At the r²SCAN level, Ti replacing Ta in Tl₃TaS₄ (space group I4̄3m) (on 1 of 4 sublattice sites) shows a unit cell dimension a of 7.686 Å, an average distance from the dopant site to its 4 nearest neighbors of 2.279 Å and a per-atom volume change ΔV/V0 of -2.328 %.